{"formula": "Ca₂CoLaSr", "sg": "P4/mmm, #123", "xc": "r2SCAN", "Vzz(Sr) [×10²¹ V/m²]": 1.13, "EFG asymmetry (Sr)": 0.00, "Sr quadrupolar coupling constant CQ (absolute value) [MHz]": 8.33, "highest NQR transition frequency for Sr [MHz]": 1.39, "Vzz(Ca) [×10²¹ V/m²]": -4.21, "EFG asymmetry (Ca)": 0.14}
{"formula": "Au₇Ba₂Ga₁₂", "sg": "P3̄, #147", "xc": "r2SCAN", "Vzz(Ba) [×10²¹ V/m²]": -5.59, "EFG asymmetry (Ba)": 0.00, "Ba quadrupolar coupling constant CQ (absolute value) [MHz]": 31.9, "highest NQR transition frequency for Ba [MHz]": 16.0}